DFT results

tetragonal IrCuZnGa in I-4m2
functional: PET-OMAD-S (machine-learned potential)
formation energy per atom: -0.25 eV per atom

orthorhombic CsKAuBi in Ama2
functional: DFT-HSE06
formation energy per atom: -0.47 eV per atom

NbPtSi in P63mc
functional: DFT-HSE06
formation energy per atom: -0.75 eV per atom

tetragonal CaSc2Au3 in P4/mmm
functional: rSCAN
formation energy per atom: -0.85 eV per atom

tetragonal NaBr in P42/mnm
functional: DFT-HSE06
formation energy per atom: -1.68 eV per atom
experiment: NaBr (B1, Fm-3m): formation enthalpy = -361.4 kJ/mol, or -1.873 eV/atom (298 K)

cubic NaLiAgAs in F-43m
functional: DFT (LDA)
formation energy per atom: -0.40 eV per atom

orthorhombic TiNbGaAl in Pmmm
functional: DFT-r2SCAN
formation energy per atom: -0.45 eV per atom

monoclinic Bi2LuO4F in C2/m
functional: BEEF-vdW
formation energy per atom: -2.19 eV per atom

Sc2Ag3 in I4/mmm
functional: DFT-r2SCAN
formation energy per atom: -0.28 eV per atom

trigonal RbGaGeCl6 in P312
functional: SCAN+rVV10
formation energy per atom: -1.39 eV per atom

tetragonal BaMg4Sn2Si in P4/mmm
functional: DFT-r2SCAN
formation energy per atom: -0.40 eV per atom

hexagonal Zn2SbTe in P-6m2
functional: r2SCAN+SOC
formation energy per atom: 0.00 eV per atom